Calculated properties

Q: What does DFT (PBEsol) give for a neutral cadmium antisite on the sodium site (site 1 of 2) in Na3Li3CdBr8 (C2/m, no. 12) (30-atom host supercell)?
A: The mean outward relaxation of the nearest neighbours around the defect is 0.040 angstrom and the maximum host-atom displacement is 0.060 angstrom.